Simulation summary

When H2O adsorbed on a full inhibitor layer of ethanol (bound by EtOH + OH* → C2H5O* + H2O; 3.4 per nm²) on native oxide of molybdenum, modeled as amorphous MoO3 with 4.1 OH per nm² (lateral cell area: 1.46 nm²) is calculated with r²SCAN+rVV10 (remark: one patch of a glass that a learned potential made), the shortest O–Mo distance between the molecule and the surface (O in the molecule, Mo in the surface) is 2.39 Å, the shortest H–O distance between the molecule and the surface (H in the molecule, O in the surface) is 2.02 Å and the adsorbate net charge from Bader analysis is 0.04 e.
We ran r²SCAN+rVV10 on ZrCl4 adsorbed on a full inhibitor layer of butanethiol (bound by BuSH + OH* → C4H9S* + H2O; 3.3 per nm²) on amorphous HfO2 surface with an OH density of 6.7 nm⁻² (lateral cell area: 1.19 nm²) (remark: not checked against measurements; includes a rearrangement of the surface; one patch of a glass that a learned potential made) and found that its adsorption energy for molecular (undissociated) adsorption, negative if favourable is -1.57 eV.